crystal	symmetry	system	experiment	functional	remark	result
orthorhombic ordered Cd0.2Zn0.8Se0.8S0.2	Imm2	Va_Zn^0 center	-	r²SCAN+rVV10	-	change in net magnetic moment per vacancy 0.80 μB
cubic Co3Fe5	Im-3m	(110) facet	-	RPBE	-	nitrogen adsorption energy calculated with the RPBE functional -0.57 eV
Rb3Ca2F7	P42/mnm	(001) surface	-	r²SCAN	-	surface formation energy 0.2 J m-2
Zr2CS MAX phase	P63/mmc	-	-	r²SCAN	-	E_f -1.6 eV per atom
orthorhombic InIrCa	Pnma	-	-	r²SCAN	-	total magnetic moment per atom 0.0 μ_B/atom
orthorhombic RuTi3	Immm	-	-	LDA	-	total magnetic moment per atom 0.0 μ_B/atom
tetragonal GaMg2AgTe4	I-42m	Tl_Ga center	-	the study of a defect (r²SCAN+rVV10, against HSE06's band edges)	-	defect formation energy E_f (E_F at midgap, most favorable chemical potentials) 0.54 eV
rhombohedral Sn4As3	R-3m	-	-	r²SCAN+rVV10	-	E_f -0.1 eV per atom
triclinic FeZn3Hg8Se12	P1	-	-	r²SCAN+rVV10	-	E_f -0.4 eV per atom
MgSn2O3	Pnma	-	-	r²SCAN	-	calculated smallest direct band-gap energy E_g,dir 1.68 eV
orthorhombic La4Ge7	C2221	(001) facet	-	r²SCAN	-	surface formation energy 0.8 J m-2
monoclinic PtSi7O16	C2	-	-	r²SCAN	-	E_f -2.6 eV per atom
orthorhombic MgB2C2	Ibam	(001) facet	-	r²SCAN	-	surface formation energy 1.2 J m-2
cubic Bi3Pt	Im-3	(100) facet	-	RPBE	-	E_ads of OH (RPBE) 0.35 eV; E_ads of OOH (RPBE) 3.67 eV; ΔE_OH* − ΔE_OOH* calculated with RPBE -3.321 eV
rhombohedral Sc5C	R-3m	-	-	r²SCAN+rVV10	-	mean atomic volume 22 Å³/atom
hexagonal Sc2Se3O9	P63/m	-	-	G₀W₀@r²SCAN, before the exciton	-	calculated E_g (G0W0, no excitonic correction) 7.11 eV
zincblende MgTe	-	H_i center	-	the study of a defect (r²SCAN+rVV10, against HSE06's band edges)	-	defect formation energy E_f (E_F at midgap, most favorable chemical potentials) 1.89 eV
rhombohedral Ni4BaO8	R-3m	-	-	r²SCAN+U+rVV10	-	maximum atomic magnetic moment μ_max 1.67 μB; J_s 0.00 T; energy advantage of parallel spin alignment over the best alternative arrangement -2 meV per magnetic atom
kukharenkoite-(La) (Ba2LaC3O9F)	-	-	-	r²SCAN+U, at the ground state's structure	-	estimated E_C − E_5d(Ce³⁺) 0.60 eV
monoclinic VBiPbO5	C2/m	-	-	r²SCAN	-	crystallographic density D_x 7.46 g/cm3; ΔE vs. competing phases 9 meV atom⁻¹; E_coh per atom 4.93 eV per atom
wurtzite-stannite CdLi2GeS4	-	-	-	r²SCAN+rVV10	-	area-weighted mean surface energy from the Wulff construction 0.50 J m-2; ΔE_f (5 nm particle) -0.904 eV per atom
Bi4Ge3O12	I-43d	-	band gap 4.1 eV (eulytite, 298 K, approximate value)	G0W0 with spin-orbit coupling	-	calculated E_gap 5.2 eV
Zn2SiO4 phase III	-	-	-	HSE06	-	total magnetic moment per atom 0.0 μ_B/atom
monoclinic MnCa15Sr8Sb16	Cm	-	-	HSEsol	-	calculated E_gap 1.6 eV
orthorhombic B4PF9	Pnma	-	-	HSE06	-	calculated E_gap 7.3 eV
orthorhombic SnAg2BaS4	I222	-	-	r²SCAN+rVV10	-	flatness of the Wulff construction 1.02; fractional area of the dominant set of symmetry-equivalent faces on the Wulff polyhedron 25 %
Y3ScO6	Ia-3	(111) surface	-	r²SCAN	-	surface formation energy 1.1 J m-2
hexagonal InAuSc	P-62m	-	-	r²SCAN	-	B_0 104 GPa
chalcopyrite AlAgS2	I-42d	(211) facet	-	r²SCAN+rVV10	-	surface formation energy 0.8 J m-2
trigonal MoCl3	P-31c	-	-	r²SCAN+U+rVV10	-	G 11 GPa; Young's modulus (Y) 28 GPa
Al2CoO4 spinel	-	(100) facet	-	r²SCAN+U	with the H2O split	cation-site H2O adsorption energy -1.23 eV; adsorption energy difference (H2O minus NH3) at a metal or metalloid cation site 0.15 eV
beta-HfNI	-	-	-	r²SCAN+rVV10	-	E_f -1.6 eV per atom